At the HSE06 level, Rb2CdGeSe4 (I-4) shows a theoretical band gap of 2.51 eV.

According to HSE06, Ca2CuGa3Al4 (P-4m2, #115) has a theoretical band gap of 0.00 eV.

At the DD-r2SCANH level, Cs2CeBr6 (P-3m1) (on the lattice of Cs2CeCl6) shows a theoretical band gap of 3.57 eV.

At the SOGGA level, Ge4SnO5 (I4) shows a theoretical band gap of 0.51 eV.